Crystal & Space group & Functional & Remark & Formation energy from the elements [eV/atom] \\
\hline
ZrMo2SiC4 & P3m1 & r²SCAN-L & doubtful: it includes the strain energy of another functional's geometry & 0.03 \\